LDA gives polar orthorhombic (Pca21) HfO2 with Gd on 6.25% of the cation sites and compensating vacancies on 1.56% of the O sites ((001) film at +2% biaxial strain, one quasi-random Hf30Gd2O63 cell, single domain, axis 1 the long one and 3 along the polarization as counted from fluorite) (remark: not checked against measurements) a piezoelectric tensor element e33 of -1.98 C m⁻², a piezoelectric tensor element e31 of -2.08 C m⁻², a piezoelectric tensor element e32 of -1.57 C m⁻², a piezoelectric tensor element e15 of -0.41 C m⁻² and a piezoelectric tensor element e24 of 0.51 C m⁻².

binary-encounter-Bethe (BEB) theory on Hartree-Fock orbitals with an ωB97M-V threshold predicts that gaseous Nb(NtBu)(OH)3 (name: (tert-butylimido)trihydroxoniobium) (remark: not checked against measurements; Hartree-Fock's electronic state may differ from DFT's) has a total electron impact ionisation cross-section at 10 eV of 0.198 Å², a total electron impact ionisation cross-section at 12 eV of 0.743 Å², a total electron impact ionisation cross-section at 15 eV of 2.10 Å², a total electron impact ionisation cross-section at 20 eV of 6.43 Å², a total electron impact ionisation cross-section at 30 eV of 13.3 Å² and a total electron impact ionisation cross-section at 50 eV of 19.4 Å².

PBEsol ΔSCF on r²SCAN+rVV10 geometries gives a surface In atom (bonded to 6 O; 0.8 Å below the surface's top heavy atom) of In₂O₃(111) (bixbyite, clean surface) (remark: its calibration, in a metal, may not carry over) an E_B(In 3d5/2) (E_vac = 0, calibrated to one experimental line) of 448.86 eV.

ωB97X-D3(BJ) gives the transition state of the gas-phase silylation Cu(P(CH3)3)(acac) + SiH4 → Cu(P(CH3)3)(SiH3) + Hacac (singlet path; Hacac: acetylacetone (enol), acac: acetylacetonate) an imag. freq. (abs. value) of 1311 cm⁻¹, a Cu···H separation in the additional bonding contact between the reactants of 1.78 angstrom, a bond order (Mayer) of the additional Cu···H bonding interaction between the reactants of 0.19 and a Σq_Hirshfeld (atoms of reactant 1) of 0.22 e.

ωB97M-V/SMD//B3LYP-D4 gives the aqueous cleavage of the Si-N bond of Si(NH2)3-NHBH2 (a cluster model of SiBN) by HF with H3O⁺ (3 further explicit waters, etchant at 1 mol/L, its parts already together, associative path) (remark: this method missed its lab check; the change with temperature is unreliable; probably overstates the barrier, as another protonated group would leave first; ωB97M-V's Si-N barriers are far below those from measured etch rates) a largest free energy barrier at 80 °C measured from the reactants or any preceding minimum of 118.7 kJ/mol and a lg(k/s⁻¹) per bond from Eyring theory at 80 °C and c(preassociated etchant) = 1 mol/L of -4.7.

r2SCAN gives the N_Si–Vac_Si complex in diamond cubic silicon (Fd3̄m) (net spin 0 μB at charge +1 and 1 μB at charge 0) (remark: such values missed their lab check) a structural relaxation energy of the q = +1 state from the atomic positions of the q = 0 state of 0.12 eV, a Huang–Rhys factor on the q = +1 potential energy surface, starting from the q = 0 structure of 10, an effective phonon energy ħΩ in charge state +1, along the +1/0 configuration coordinate of 12 meV, a structural relaxation energy of the q = 0 state from the atomic positions of the q = +1 state of 0.17 eV, a Huang–Rhys factor on the q = 0 potential energy surface, starting from the q = +1 structure of 13 and an effective phonon energy ħΩ in charge state 0, along the +1/0 configuration coordinate of 13 meV.

RPBE predicts that Mn at the coincidence-site interface formed by Ru(0001) and low (α) quartz SiO₂(0001) with O termination (one solute atom per 0.82 nm², matched at 13:4 surface cells, rotated by 13.9°, SiO2 strained by -0.9% and -0.9%) (remark: not checked against measurements; an idealized interface, with no sites tried inside the SiO2) has an E_seg,min (from a bulk Ru substitutional site, negative if bound) of -0.82 eV.

LAK on r²SCAN geometries predicts that an In atom (bonded to 5 O at 2.06 to 2.40 Å) in low-density amorphous InGaZnO₄ (4.75 g/cm³) (defect-free, quenched sample 5) (remark: such values missed their lab check, which had only other elements; a learned potential made the glass) has a ¹¹⁵In nuclear quadrupole coupling constant (C_Q) of 159 MHz.